Simulation summary

Calculations on the (112̄5)[11̄00] symmetric tilt GB in hcp Ti with LDA + Landauer transport (remark: the same calculation in r2SCAN missed its lab check; a lower structure may exist; may depend on the cell's size; its magnetic state is unsure) yield a specific resistance of one spin channel alone (spin up) of 6.90 fΩ m² and a specific resistance of one spin channel alone (spin down) of 6.90 fΩ m².

Calculations on Co segregated at the fcc Cu Σ5 (310)[001] symmetric tilt GB (substituting for Cu, 1.24 solute atoms per nm²) with PBEsol + Landauer transport (remark: the same calculation in r2SCAN missed its lab check on pure metals' clean boundaries; the functionals differ widely on the added resistance; what a magnetic solute adds depends strongly on the functional; may not be converged) yield a specific resistance of one spin channel alone (spin up) of 0.312 fΩ m² and a specific resistance of one spin channel alone (spin down) of 0.659 fΩ m².

Calculations on the Mo/MoO₂/Mo trilayer of bcc Mo(110) and approximately 7 Å of MoO₂ quenched from the melt (the lowest in energy of 3 small samples, listed from the bottom up, close-packed rows parallel) with LDA + Landauer transport (remark: the same calculation in r2SCAN missed its lab check on sharp joins of pure metals; a learned potential made the glass; the film has reacted with the leads; its magnetic state is unsure) yield a specific resistance of one spin channel alone (spin up) of 11.2 fΩ m² and a specific resistance of one spin channel alone (spin down) of 10.7 fΩ m².

With PBEsol + Landauer transport, we obtain for the (336̄1) twin grain boundary in WC-structured TaN (remark: the same calculation in r2SCAN missed its lab check on pure metals' clean boundaries; sensitive to the cell, as the crystal has few channels) a specific resistance of one spin channel alone (spin up) of 106 fΩ m² and a specific resistance of one spin channel alone (spin down) of 218 fΩ m².

Calculations on the fcc Cu(111) / 1 atomic plane of hcp Ru(0001) / fcc Cu(111) junction (listed from the bottom up, matched at 13:12:13 surface cells, strained by up to 1.8%, each crystal's close-packed rows turned from the last one's by 16° then 16°, the two leads aligned) with LDA + Landauer transport (remark: the same calculation in r2SCAN missed its lab check on sharp joins of pure metals; an idealized interface; a layer is distorted or partly rebuilt; its magnetic state is unsure; a lower structure may exist) yield a specific resistance of one spin channel alone (spin up) of 0.890 fΩ m² and a specific resistance of one spin channel alone (spin down) of 0.890 fΩ m².

With LDA + Landauer transport, we obtain for the B20 CoSi(001) / 4 atomic planes of bcc Ta(110) / B20 CoSi(001) junction (listed from the bottom up, matched at 5:12:5 surface cells, strained by up to 3.2%, each crystal's close-packed rows turned from the last one's by 8° then 8°) (remark: the same calculation in r2SCAN missed its lab check on sharp joins of pure metals; an idealized interface; sensitive to the cell, as the crystal has few channels; its magnetic state is unsure) a specific resistance of one spin channel alone (spin up) of 75.5 fΩ m² and a specific resistance of one spin channel alone (spin down) of 75.5 fΩ m².

With PBEsol + Landauer transport, we obtain for the Σ51 (117)[1-10] symmetric tilt grain boundary in CsCl-type RuAl (remark: the same calculation in r2SCAN missed its lab check on pure metals' clean boundaries; its magnetic state is unsure) a specific resistance of one spin channel alone (spin up) of 1.19 fΩ m² and a specific resistance of one spin channel alone (spin down) of 1.18 fΩ m².

With LDA + Landauer transport, we obtain for Co at the Σ5(001) twist GB in fcc Rh (substituting for Rh, 2.77 solute atoms per nm²) (remark: the same calculation in r2SCAN missed its lab check on pure metals' clean boundaries; what a magnetic solute adds depends strongly on the functional; may not be converged) a specific resistance of one spin channel alone (spin up) of 0.970 fΩ m² and a specific resistance of one spin channel alone (spin down) of 0.882 fΩ m².